lithium tetrachlorogallate [No. 12]; PBE+D3(BJ); ρ_calc 2.877 g cm⁻³; avg. NN distance rNN 2.390 Å; unit-cell parameter a 11.81 Å; unit-cell edge length b 3.547 Å; lattice parameter c 6.136 Å; cell angle beta (conventional cell) 101.3 deg
silver indium telluride [No. 160], (11-20) biaxial strain, ε = +0.8%; PET-MAD-S 1.6 (machine-learned potential); elastic strain energy 0.730 meV/atom; direction-averaged in-plane stress σip (positive for tension) 0.405 GPa
In2NAs [No. 156], (10-10) biaxial strain, ε = -1.5%; PET-OMAD-S (machine-learned potential); elastic strain energy 3.643 meV/atom; direction-averaged in-plane stress σip (positive for tension) -1.809 GPa
B2 cobalt aluminide [No. 221], pressure: 12 GPa; LDA; calculated band gap 0.00 eV; vs measured: CoAl (Pm-3m) at ambient pressure: band gap = 0 eV (metallic, no gap)
PbSi6C7 [R3m]; PBEsol (remark: doubtful: it includes the strain energy of another functional's geometry); formation energy per atom 0.11 eV per atom
NaCrO2 [R-3m]; PBE; total magnetic moment per atom 0.74 μB/atom
ordered In0.75Ga0.25N [No. 12], (001) biaxial strain, ε = -0.8%; PBE; calculated smallest direct gap 1.014 eV
In3La [No. 221]; LDA; frequency of the lowest Γ-point optical mode (negative values denote imaginary frequencies) 74.93 cm⁻¹